We ran HSEsol on the cesium rubidium bismuth fluoride CsRb2BiF6 (space group R3) and found that its bulk modulus B is 23 GPa.
We ran DFT (PBEsol) on the scandium indium gallium nitride ScInGaN3 (space group P3m1) and found that its bulk modulus B is 203 GPa.
We ran DFT (PBEsol) on Lu3YC2F4 (space group Cm) and found that its bulk modulus B is 30 GPa.
When the lanthanum rhodium germanide La2Rh3Ge (space group R-3m) is calculated with DFT (PBEsol), the bulk modulus B is 137 GPa.
We ran PET-OMAD-S (machine-learned potential) on In4CdP4S (space group R3m) and found that its bulk modulus B is 62 GPa.
We ran hybrid DFT (HSE06) on the zinc lanthanum arsenide Zn2LaAs2 (space group P-3m1) and found that its bulk modulus B is 72 GPa.
We ran DFT (PBEsol) on TiSi4C5 (space group P3m1) and found that its bulk modulus B is 209 GPa.
We ran hybrid DFT (HSE06) on In2YCsBrCl5 (space group P1) and found that its bulk modulus B is 7 GPa.
When ScAs3Te6 (space group R3m) is calculated with rVV10, the bulk modulus B is 39 GPa.
We ran DFT (PBEsol) on Ta2CrMnCo2 intermetallic (space group C2/m) and found that its bulk modulus B is 261 GPa.
When B5P3AsSb (space group R3m) is calculated with MACE-MPA-0 (machine-learned potential), the bulk modulus B is 150 GPa.
We ran rVV10 on In2SeS (space group P2/m) and found that its bulk modulus B is 29 GPa.
When Cd2SbI (space group I-42d) is calculated with PET-MAD-S 1.6 (machine-learned potential), the bulk modulus B is 26 GPa.
We ran MACE-MPA-0 (machine-learned potential) on CuGeP2 (space group I-42d) and found that its bulk modulus B is 73 GPa.
When L12 SnNi3 (space group Pm-3m) is calculated with DFT (r2SCAN), the bulk modulus B is 187 GPa.
When NaIr2 intermetallic (space group Fd-3m) is calculated with DFT (PBEsol), the bulk modulus B is 173 GPa.
When IrRuCu2Al4 (space group Cmm2) is calculated with DFT (PBEsol), the bulk modulus B is 182 GPa.
We ran PET-OMat-S (machine-learned potential) on Zr2Ru3Sn intermetallic (space group P-3m1) and found that its bulk modulus B is 180 GPa.
When the magnesium zinc silicide Mg3ZnSi2 (space group Pn-3m) is calculated with BEEF-vdW, the bulk modulus B is 56 GPa.
We ran DFT (PBEsol) on the iridium silicide IrSi2 (space group Pnnm) and found that its bulk modulus B is 185 GPa.
We ran DFT (PBEsol) on the hafnium aluminum boride Hf2AlB6 (space group P6/mmm) and found that its bulk modulus B is 241 GPa.
We ran DFT (PBEsol) on Nb3WNi2Al6 intermetallic (space group R3m) and found that its bulk modulus B is 178 GPa.
When La6Al2O (space group Fm-3m) is calculated with hybrid DFT (HSE06), the bulk modulus B is 45 GPa.
When CaLaPdZn2 intermetallic (space group Imm2) is calculated with SevenNet-l3i5 (machine-learned potential), the bulk modulus B is 53 GPa.